Calculated properties

Compound, Case, Functional, Remark, Initial-state Zn 2p binding-energy shift caused by the defect (one atom 2.9 Å from the defect's centre) [eV], Initial-state Ga 2p binding-energy shift caused by the defect (one atom 3.2 Å from the defect's centre) [eV], Initial-state O 1s binding-energy shift caused by the defect (one atom 3.2 Å from the defect's centre) [eV], Initial-state In 3d binding-energy shift caused by the defect (one atom 3.3 Å from the defect's centre) [eV], Initial-state O 1s binding-energy shift caused by the defect (one atom 3.3 Å from the defect's centre) [eV], Initial-state O 1s binding-energy shift caused by the defect (one atom 3.4 Å from the defect's centre) [eV]
amorphous Al2O3 on an amorphous InGaZnO4 substrate, "O vacancy with added N (charge +5; 1.9 Å into the amorphous InGaZnO4 from the interface; nearest its centre are N at 0.0 Å, O at 1.2 Å and O at 1.3 Å) in a stack", PBEsol on HSE06 geometries, atoms' shifts narrowly missed their lab check; one small model of the interface; includes a wider rearrangement of the stack; an unsure alignment; atoms move off their sites; the passivant doesn't stay bonded at the defect, 1.32, 0.72, 0.46, 0.99, 0.64, 0.66